Within PET-OMat-S (machine-learned potential), Nb5MoSn2 (P-4m2) (-1% biaxial strain in the (001) plane) is found to have an energy relative to the unstrained cell of 3.034 meV/atom and a mean in-plane stress, positive in tension of -2.841 GPa.

ZrSiS (P4/nmm) (ε_biax = -1% in the (110) plane) was studied in PET-OMat-S+D3(BJ) (machine-learned potential), where its energy relative to the unstrained cell equals 3.365 meV/atom and its mean in-plane stress, positive in tension equals -3.373 GPa.

Within GFN1-xTB (tight binding), Al5InP2As4 (P3m1) (ε_[1-100] = -1%, uniaxial) is found to have an energy relative to the unstrained cell of 0.511 meV/atom and a uniaxial stress, positive in tension of -0.727 GPa.

CrCu3 (Pmmn) (ε_biax = -2% in the (001) plane) was studied in PET-OMat-S (machine-learned potential), where its energy relative to the unstrained cell equals 6.136 meV/atom and its mean in-plane stress, positive in tension equals -3.699 GPa.

Within PET-OMat-S (machine-learned potential), ReSTe (F-43m) (+2% biaxial strain in the (111) plane) is found to have an energy relative to the unstrained cell of 8.167 meV/atom and a mean in-plane stress, positive in tension of 2.952 GPa.

D1a WNi4 (+2.4% uniaxial deformation along [110], cell otherwise fixed) was studied in PET-OMat-S (machine-learned potential), where its energy relative to the unstrained cell equals 6.513 meV/atom and its uniaxial stress, positive in tension equals 7.285 GPa.

A15 V3Co ((110)-plane biaxial strain: +2%, cell clamped out of plane) was studied in r²SCAN (remark: doubtful), where its energy relative to the unstrained cell equals 15.51 meV/atom.

Mg3BN3 (P4/mmm) (ε_biax = -0.75% in the (100) plane) was studied in SOGGA11, where its energy relative to the unstrained cell equals 1.204 meV/atom and its mean in-plane stress, positive in tension equals -2.214 GPa.

Within r²SCAN+D3(BJ), W3S2Se2Te2 (P3m1) (ε_biax = -3% in the (0001) plane) is found to have an energy relative to the unstrained cell of 30.38 meV/atom and a mean in-plane stress, positive in tension of -7.814 GPa.

Within CHGNet 0.3.0 (machine-learned potential), TaCoNi2 (Amm2) (+1.5% biaxial strain in the (001) plane) is found to have an energy relative to the unstrained cell of 2.747 meV/atom and a mean in-plane stress, positive in tension of 2.394 GPa.

alpha-PbO (ε_[100] = -1%, uniaxial) was studied in LDA, where its energy relative to the unstrained cell equals 0.057 meV/atom and its uniaxial stress, positive in tension equals -0.097 GPa.

BAlN2 (Pca21) (ε_biax = +3% in the (001) plane) was studied in PET-OMAD-S (machine-learned potential), where its energy relative to the unstrained cell equals 22.96 meV/atom and its mean in-plane stress, positive in tension equals 15.04 GPa.

Within PET-OMat-S (machine-learned potential), CoIn2TiO6 (R3) (ε_biax = +0.75% in the (0001) plane) is found to have an energy relative to the unstrained cell of 1.385 meV/atom and a mean in-plane stress, positive in tension of 2.373 GPa.

CsICl6 (R-3) (ε_biax = -3% in the (0001) plane) was studied in PBEsol+D3(BJ), where its energy relative to the unstrained cell equals 7.890 meV/atom and its mean in-plane stress, positive in tension equals -1.721 GPa.

ZrFeCo4 (F-43m) (ε_biax = -2.4% in the (001) plane) was studied in GGA-PBEsol, where its energy relative to the unstrained cell equals 14.22 meV/atom and its mean in-plane stress, positive in tension equals -7.718 GPa.

V4GaS8 (F-43m) (ε_biax = +1.5% in the (001) plane) was studied in PET-OMAD-S (machine-learned potential), where its energy relative to the unstrained cell equals 2.904 meV/atom and its mean in-plane stress, positive in tension equals 1.897 GPa.